First-principles data

Calculations on HCHO* → CH2* + O* on the Si/Ti-terminated C54-TiSi2(131) surface (lattice parameters a < b < c) with rev-vdW-DF2 yield a breaking C-O bond distance at the TS of 1.89 Å, a transition-state imaginary-mode wavenumber with immobile slab atoms, sign dropped of 472 1/cm, a q_ads(TS), net Bader charge of -1.49 e and a zero-point energy correction to the forward activation energy of -0.08 eV.
With rev-vdW-DF2//r²SCAN+rVV10, we obtain for the reaction O-WF5* + H2S → O-WF4(SH)* + HF (co-reactant's ligand exchange; following O-H* + WF6 → O-WF5* + HF; the grafted W is bonded to one O of the surface) on α-cristobalite SiO2(101) with a single-silanol surface concentration of 4.9 × 10¹⁴ cm⁻² (cell area 1.63 nm²) (remark: r2SCAN+rVV10 missed its lab check on barriers; a higher saddle may lie on the way) an E_act (adsorbed reactants → TS) of 1.00 eV, a ΔE‡ relative to separated reactants of 0.61 eV, a back-reaction barrier from the surface-bound products of 0.46 eV and an effective barrier with desorption included (largest climb from any state to a later one along the reaction path) of 1.00 eV.
Calculations on Cl on C's site next to Ga on Si's site in 4H-SiC (space group P63mc) (4H polytype, charge 0, Cs symmetry) with DFT (r2SCAN) yield an average Cl–Si bond length (2 bonds of the defect Cl, 96-site supercell, single k-point) of 2.229 Å and a total spin magnetic moment of 0 Bohr magnetons.
With RPBE on r²SCAN geometries, we obtain for Mg on Si's site in Ti5Si3 (space group P63/mcm) (rich limits set by the pure elements or spontaneous vacancies, ignoring other compounds) (remark: not checked against measurements) a heat of solution of bulk magnesium at the Ti-rich limit of 1.39 eV and a heat of solution of bulk magnesium at the Si-rich limit of 3.40 eV.
Calculations on a free-standing 1.19 nm thick (001) film of Mo2N (space group I41/amd, no. 141) (18-atomic-layer-thick film) with DFT (r2SCAN) yield a DOS at EF of 0.529 states/(eV atom).
With HSE06 on r²SCAN geometries, we obtain for an O atom (bonded to 1 Ga and 2 Zn at 1.83 to 1.93 Å) in non-crystalline In–Ga–Zn oxide with [In]:[Ga]:[Zn] = 1:3:6 (defect-free quenched configuration #8) (remark: such values missed their lab check; a learned potential made the glass) a ¹⁷O quadrupole coupling C_Q (eQV_zz/h) of 4.38 MHz.
With LAK on r²SCAN geometries, we obtain for an O atom (bonded to 2 In and 2 Zn; 3.24 Å from the defect) at an O vacancy holding one H (charge +1; as H on metal; the missing O was bonded to 3 In and 1 Zn; nearest metals In at 2.0 Å, In at 2.3 Å, Zn at 2.6 Å, In at 2.7 Å and In at 3.6 Å) in amorphous indium-zinc oxide (1:3 In:Zn) (remark: such values missed their lab check; a learned potential made the glass) a ¹⁷O quadrupole coupling C_Q (eQV_zz/h) of -2.02 MHz.
Calculations on P on Ge's site with added H near the interface of pseudomorphic Si0.5Ge0.5 on Si(001) (3.5 Å into the Si0.5Ge0.5 from interface 1) with DFT (r2SCAN) (remark: one site in one model; the passivant doesn't stay bonded at the defect; not checked against measurements) yield a passivation reaction energy relative to H2 molecules, with the Fermi level at Si0.5Ge0.5 midgap (negative if exothermic) of 0.91 eV.
With r²SCAN with a full core hole, we obtain for the O atom (of those within 4 Å) whose 1s level changes most at an O vacancy (charge +2) in amorphous Ga2O3 (remark: such values missed their lab check; a learned potential made the glass; some sites aren't minima in HSE06; some sites include a lasting rearrangement of the glass) a chemical shift of the O K-edge NEXAFS onset from the same atom's defect-free value, mean across 39 sites of -0.01 eV, a lowest value over 39 sites of the oxygen K-edge X-ray absorption onset shift, referenced to the same atom without the defect of -2.52 eV, a change in onset energy of an atom's O K-edge absorption on introducing the defect, highest of 39 sites of 0.96 eV, a standard deviation (1σ) of the O K-edge absorption onset shift over 39 sites of 0.61 eV, a site-matched ΔE0 of the O K edge onset relative to the pristine host, averaged over 34 sites bonded to 3 Ga of 0.12 eV and a site-matched ΔE0 of the O K edge onset relative to the pristine host, averaged over 3 sites bonded to 4 Ga of -0.39 eV.
With rev-vdW-DF2 with HSE06 band edges, we obtain for barium at the zinc position (Ba_Zn) in MgSe2Zn (space group P-4m2, no. 115) (chemically ordered alloy, elemental reservoirs (Δμi = 0 for all species)) (remark: not converged with the cell's size; not checked against measurements) a defect formation energy at mid-gap of -1.08 eV and a thermodynamically stable charge state at EF = E_VBM + Eg/2 of 0.00 e.
Calculations on a near-interface Si dangling bond with three O back-bonds at SiO2/Si(110) (4.3 Å into the amorphous SiO2 from interface 2, total charge 0, reaction: Si• + H2O → Si-OH + H) with r²SCAN+rVV10 (remark: one path at one site in one model; an end point may not be fully relaxed; more than one step, with one saddle converged; the path dips below its end; not checked against measurements) yield a reverse barrier of 0.58 eV.
With rev-vdW-DF2, we obtain for the reaction TaI5(g) + (CH3)3CNH2(g) → TaN(s) + 1/4 CH3C(CH2)CH3(g) + CH2CCH2(g) + 5 HI(g) (remark: this method missed its lab check, putting depositions too far uphill) an electronic contribution to the reaction energy of 4.50 eV, a free energy change of the reaction at 200 °C, 1 bar of each gas of 0.88 eV, a free energy change of the reaction at 300 °C, 1 bar of each gas of 0.29 eV and a free energy change of the reaction at 400 °C, 1 bar of each gas of -0.30 eV.
With harmonic transition-state theory on optB88-vdW//rev-vdW-DF2, we obtain for the reaction Mo(CH2CHCH2)Cp(CO)2* → MoCp(CO)2* + CH2CHCH2* on Mo(110) precovered with 11.4 O per nm² (supercell area of 1.75 nm²) (remark: the same calculation in rev-vdW-DF2 missed its lab check on clean surfaces' barriers; the layer rearranges into a higher form than its reference, and a lower one may exist; the layer has a lower arrangement that the search missed; may be too fast, as any rise to the separated fragments isn't counted) a decadic logarithm of the forward rate coefficient in s⁻¹ at 200 °C of 8.9, a decadic logarithm of the forward rate coefficient in s⁻¹ at 300 °C of 9.5 and a decadic logarithm of the forward rate coefficient in s⁻¹ at 400 °C of 9.9.
With DFT (PBEsol), we obtain for AlCo (space group Pm-3m, no. 221) (shear plane (123), shear direction [11-1], remaining stresses zero) a true shear stress τ at γ = 1.4% of 1.48 GPa, a true shear stress τ at γ = 3.5% of 3.83 GPa, a true shear stress τ at γ = 7% of 7.43 GPa, a true shear stress τ at γ = 10.5% of 10.7 GPa, a true shear stress τ at γ = 14% of 13.6 GPa and a true shear stress τ at γ = 17.5% of 15.8 GPa.
Calculations on the nearest metal to an H on metal at interstitial H (charge -1) in non-crystalline In–Ga–Zn oxide with [In]:[Ga]:[Zn] = 2:1:3 with HSE06 ΔSCF on r²SCAN geometries (remark: not checked against measurements; a learned potential made the glass; without the cell's charged background, about 0.2 eV higher per unit of positive charge; some sites include a lasting rearrangement of the glass; most sites probably have a lower form) yield a relative In 3d binding energy (In mean in the defect-free film set to zero), mean across the 3 sites with 4 O + 1 H coordination of -0.14 eV and a relative In 3d binding energy (In mean in the defect-free film set to zero), mean across the 3 sites with 5 O + 1 H coordination of -0.18 eV.
With PBE0-D3(BJ)//ωB97X-D3(BJ), we obtain for the gas-phase ion-pair formation e⁻ + Se(NHMe)(NEtMe) → Se(NHMe)⁻ + NEtMe⁺ (rearranged) + e⁻ (remark: not checked against measurements) a 0 K thermochemical limit for the reaction of 5.76 eV.
With TASK, we obtain for an O-vacancy defect close to the Al2O3-on-GaAs(001) interface (GaAs termination: Ga) (1.3 Å into the amorphous Al2O3 from interface 2, the lower cation-terminated (001) face of GaAs against Al2O3, at a site bonded to 2 Al + 1 Ga) (remark: one site in one model; shallow levels aren't counted; a lower structure may be missing) an equilibrium charge state with EF = E_VBM of GaAs of 2 e and a q(EF = E_CBM), GaAs of 0.00 e.
With DFT (r2SCAN), we obtain for polar orthorhombic (Pca21) HfO2 with Al on 3.12% of the cation sites and H on 1.56% of the anion sites (stress-free, one quasi-random Hf31AlO63H cell, lowest unconstrained path found for polarization reversal in 32 formula units) (remark: not checked against measurements) an energy barrier for polarization reversal of 65.4 meV per formula unit.
With DFT (r2SCAN), we obtain for an O atom (bonded to 3 In and 1 Zn; to 3 In without the defect; 3.19 Å from the defect) at an O vacancy (charge +2; the missing O was bonded to 3 In; nearest metals In at 2.3 Å, In at 2.5 Å, In at 2.8 Å, In at 3.0 Å and In at 3.1 Å) in amorphous In-Ga-Zn oxide (In:Ga:Zn = 4:1:1) (remark: not checked against measurements; a learned potential made the glass; without the cell's charged background, about 0.2 eV higher per unit of positive charge; with the core hole its sign may differ) an O 1s binding energy shift without final-state effects, relative to the O average in the defect-free film of -0.18 eV and an initial-state O 1s core-level shift (CLS) from the same atom's binding energy in the pristine structure of 0.17 eV.
Calculations on the second TS of Si-N bond scission by the OH⁻ ion in aqueous solution (Si(NH2)2(OH)-NHSiH3 cluster model of silicon nitride) (4 further explicit waters, etchant at 1 mol/L, associative path; at this point: H transfer) with B3LYP-D4/C-PCM yield a d(Si–N) for the bond to the leaving group of 1.752 Å and an imaginary frequency magnitude of 912 1/cm.
Calculations on Al on Si's site next to Si on N's site in beta-Si3N4 (space group P63/m) (on the N site with 3 Si neighbours at a mean 1.73 Å, net spin 0 μB at charge +2 and 1 μB at charge +1) with DFT (r2SCAN) (remark: it has rearranged away from the named sites; one charge is never the lowest (negative U); such values missed their lab check) yield a Franck–Condon shift dFC in charge state +2, from the geometry of charge state +1 of 1.54 eV, a Huang–Rhys factor on the q = +2 potential energy surface, starting from the q = +1 structure of 37, an effective vibrational energy ħΩ of the charge +2 state along the +2/+1 configuration coordinate of 38 meV, a Franck–Condon shift dFC in charge state +1, from the geometry of charge state +2 of 1.50 eV, a Huang–Rhys factor on the q = +1 potential energy surface, starting from the q = +2 structure of 48 and an effective vibrational energy ħΩ of the charge +1 state along the +2/+1 configuration coordinate of 28 meV.
Calculations on an ordered monolayer of the alkyne C20H38 (R-C≡CH → RCC* + ½ H2, R = octadecyl) on clean Ni(111) (4.81 × 10¹⁴ molecules/cm², 1 per cell) with rev-vdW-DF2 (remark: this kind of calculation missed its lab check; such changes were mostly too negative) yield a work function shift relative to the uncoated surface of -1.51 eV.
Calculations on Li on Ga's site next to S on N's site in wurtzite GaN (space group P63mc) (charge 0, spin 1/2, about Cs symmetry, nucleus: Ga with 4 N at 1.92 to 1.97 Å, 1.97 Å from the atom with the most spin) with DD-PBE0 on HSE06 geometries (remark: the isotropic part lacks core polarization) yield a ⁶⁹Ga isotropic hyperfine coupling of -92.0 MHz and a Ga-69 dipolar hyperfine constant A_dip (A∥ = A_iso + 2A_dip) of 3.22 MHz.
Calculations on Si–O bond cleavage in SiH2(GeH3)-OH (a cluster model of SiGe) by H3PO4 in aqueous solution (reactants plus 3 explicit H2O, etchant conc. 1 M, direct non-adduct route) with PBE0-D3(BJ)/SMD//B3LYP-D4 (remark: this method missed its lab check; the change with temperature is unreliable) yield a log10 of the reaction rate per bond in 1/s from the Eyring equation at 80 °C with 1 M etchant of 1.9 and a log10 of the reaction rate per bond in 1/s from the Eyring equation at 160 °C with 1 M etchant of 2.2.